Computed values

compound & symmetry & case & functional & electron affinity [eV] \\
\hline
AgBSe2 & P-1 & isolated sheet, 1-layer & HSE06+D3 & 3.66 \\
PbBi2Po4 & R-3m & isolated sheet, 2-layer stack & HSE & 4.41 \\
rock-salt SrS & Fm-3m & (001) surface, 12.0 Å film & GGA-PBEsol & 2.19 \\
Mg3SeTe2 (010) surface & Cc & 6.7 Å thick film & HSEsol & 3.06 \\
hafnium tungstate & P-3m1 & isolated sheet, 2-layer stack & rev-vdW-DF2 & 5.39 \\
ordered In0.2Ga0.2Al0.6Sb (010) surface & Cm & 6.6 Å thick film & r²SCAN & 4.68 \\
ordered Sc0.6Ga0.2Al0.2N (010) surface & Imm2 & 4.4 Å thick film & GGA-PBEsol & 2.88 \\
beta-plumbic oxide (001) surface & - & 6.8 Å thick film & GGA-PBEsol & 6.74 \\